{"compound": "Ir₂CrO₆", "space_group": "#136", "method": "r2SCAN", "net magnetic moment μ [Bohr magnetons per atom]": 0.00}
{"compound": "Pd₃MnO₆", "space_group": "#65", "method": "r2SCAN+U", "net magnetic moment μ [Bohr magnetons per atom]": 0.00}
{"compound": "RhSc₃N", "space_group": "#129", "method": "r2SCAN", "cell volume per atom [Å³ per atom]": 16.0}
{"compound": "HgLiRbCl₄", "space_group": "#82", "method": "HSEsol", "calculated bandgap [eV]": 4.58}
{"compound": "VKCl₃", "space_group": "#2", "method": "r2SCAN+U", "formation enthalpy [eV per atom]": -1.88, "experiment": "VKCl3 (phase not stated): formation enthalpy = -235.1 kcal/mol"}
{"compound": "BePt₅Ni", "space_group": "#123", "method": "r2SCAN", "largest atom-resolved magnetic moment [Bohr magnetons]": 1.02, "magnetic polarization J [T]": 0.00, "unsigned degree of spin polarisation at EF [%]": 0.0, "E(lowest non-FM order) − E(FM) [meV per magnetic atom]": -32}
{"compound": "Co₂KCs₄F₁₂", "space_group": "#123", "method": "r2SCAN+U", "calculated bandgap [eV]": 1.09}
{"compound": "NiCoMnAs", "space_group": "#129", "method": "r2SCAN", "largest atom-resolved magnetic moment [Bohr magnetons]": 3.65, "magnetic polarization J [T]": 1.36, "unsigned degree of spin polarisation at EF [%]": 0.0, "E(lowest non-FM order) − E(FM) [meV per magnetic atom]": 40}
{"compound": "CrRbCs₂O₄", "space_group": "#4", "method": "r2SCAN", "remark": "the magnetic order is undecided", "net magnetic moment μ [Bohr magnetons per atom]": 0.12}
{"compound": "NiLaF₇", "space_group": "#4", "method": "r2SCAN", "ΔE for F₂ release [eV per molecule]": 1.11, "mass of F₂ liberated in step 1 per unit mass of starting material [%]": 5.7}
{"compound": "NaLaVO4", "space_group": "P4/nmm", "method": "a learned potential, which relaxed it where DFT didn't", "relaxed volume (MLIP only) [Å³ per atom]": 12.68, "formation energy from geometry optimization with a machine learning interatomic potential alone [eV per atom]": -2.944, "energy above hull after MLIP-only relaxation [meV atom⁻¹]": 25}
{"compound": "Fe₂BaO₄", "space_group": "#36", "method": "r2SCAN linear response", "Weiss constant θ from linear-response Jij [K]": -1494}
{"compound": "Mn₂GeO₄", "space_group": "#122", "method": "PBEsol", "net magnetic moment μ [Bohr magnetons per atom]": 0.00}
{"compound": "GaNi₂OF₅", "space_group": "#109", "method": "r2SCAN", "formation enthalpy [eV per atom]": -2.27}
{"compound": "Pt₄CaB", "space_group": "#191", "method": "r2SCAN", "volumetric mass density [g/cm³]": 14.20, "cohesive energy (E_coh) [eV per atom]": 5.88, "density of states at the Fermi level [per eV per atom]": 0.44}
{"compound": "Ba2CoPtO6", "space_group": "Amm2", "method": "r2SCAN+U", "formation enthalpy [eV per atom]": -1.82}